vacancy-ordered double perovskite Rb2SnBr6 [Fm-3m] by DFT (PBEsol) → atomic volume 33.3 Å3/atom
monoclinic Zn<sub>3</sub>Al<sub>2</sub>Ge<sub>3</sub>N<sub>8</sub> [Pm], -0.8% uniaxial strain along [100] by DFT (PBEsol) → near-Fermi-level density of states (DOS, window half-width ≈ 0.4 eV) 0.144 states/eV per atom, strain energy 0.470 meV atom⁻¹, uniaxial tensile stress (negative in compression) -1.446 GPa